First-principles data

When the reactant complex of the gas-phase abstraction W((CH3)3CN)2(N(CH3)2)2 + CH3 → W(CH3C(CH2)(CH3)N)((CH3)3CN)(N(CH3)2)2 + CH4 (spin multiplicity 2) is calculated with r2SCAN-D4//ωB97X-D3(BJ) (remark: not checked against measurements), the enthalpy relative to the separated reactants at 298 K is -8.3 kJ/mol.
When the product complex of the gas-phase reaction Al(CH3CH(CH3)O)(CH3)2 + SiF(OSiH3)3 → Al(CH3CH(CH3)O)(CH3)F + Si(CH3)(OSiH3)3 (singlet; second reactant: a molecular model of a fluoride; surface modeled: silica) is calculated with PBE0-D3(BJ)//ωB97X-D3(BJ) (remark: not checked against measurements), the enthalpy relative to the separated reactants at 298 K is -157.8 kJ/mol.
When the reactant complex of the gas-phase abstraction Cu(P(CH3)3)Cp + H → Cu(P(CH2)(CH3)2)Cp + H2 (spin multiplicity 2) is calculated with r2SCAN-D4//ωB97X-D3(BJ) (remark: not checked against measurements), the enthalpy relative to the separated reactants at 298 K is -113.3 kJ/mol.
When the product complex of the gas-phase protolysis ScCp2Cl + HI → ScCpClI + CpH (singlet spin state) is calculated with PBE0-D3(BJ)//ωB97X-D3(BJ) (remark: not checked against measurements), the enthalpy relative to the separated reactants at 298 K is -66.4 kJ/mol.
When the reactant complex of the gas-phase abstraction MoCl4 + SiCl3 → MoCl3 + SiCl4 (quartet) is calculated with r2SCAN-D4//ωB97X-D3(BJ) (remark: not checked against measurements), the enthalpy relative to the separated reactants at 298 K is -39.5 kJ/mol.
When the initial complex formed between Ta(CH3)3Cl2 and N2H4 in the gas phase before protolytic cleavage to Ta(NH2NH)(CH3)3Cl and HCl (singlet spin state) is calculated with PBE0-D3(BJ)//ωB97X-D3(BJ) (remark: not checked against measurements), the enthalpy relative to the separated reactants at 298 K is -54.2 kJ/mol.
When an intermediate of the gas-phase ligand exchange Sc(Me-amd)Cp2 + SiH3N(CH3)2 → Sc(N(CH3)2)Cp2 + SiH3N(C(CH3)(NCH3))(CH3) (singlet, with both the old and the new bonds; Me-amd: N,N'-dimethylacetamidinate) is calculated with ωB97M-V//ωB97X-D3(BJ) (remark: not checked against measurements), the enthalpy relative to the separated reactants at 298 K is 20.0 kJ/mol.
When the reactant complex of the gas-phase reaction MoCp2 + B(OH)(OSiH3)2 → MoH(OB(OSiH3)2)Cp2 (triplet; second reactant: a molecular model of boron's hydroxyl; surface modeled: silica) is calculated with PBE0-D3(BJ)//ωB97X-D3(BJ) (remark: not checked against measurements), the enthalpy relative to the separated reactants at 298 K is -30.6 kJ/mol.
We ran r2SCAN-D4//ωB97X-D3(BJ) on the reactant complex of the gas-phase protolysis WH2Cp2 + H2O2 → WH(OOH)Cp2 + H2 (singlet spin state) (remark: not checked against measurements) and found that its enthalpy relative to the separated reactants at 298 K is -35.0 kJ/mol.
We ran PBE0-D3(BJ)//ωB97X-D3(BJ) on the reactant complex of the gas-phase protolysis ScCl3 + PH3 → Sc(PH2)Cl2 + HCl (singlet) (remark: not checked against measurements) and found that its enthalpy relative to the separated reactants at 298 K is -92.5 kJ/mol.
When a protonolysis intermediate (Pt(OH)F5 + H2O → Pt(OH)2F4 + HF, gas phase) (triplet, whose only reacting bonds are the old Pt-F and the new H-F) is calculated with PBE0-D3(BJ)//ωB97X-D3(BJ) (remark: not checked against measurements; strong spin-orbit coupling is left out), the enthalpy relative to the separated reactants at 298 K is 35.0 kJ/mol.
When the reactant complex of the gas-phase oxidative addition IrCp + CH3CH2I → Ir(C2H5)CpI (triplet state) is calculated with ωB97M-V//ωB97X-D3(BJ) (remark: not checked against measurements; strong spin-orbit coupling is left out), the enthalpy relative to the separated reactants at 298 K is -143.9 kJ/mol.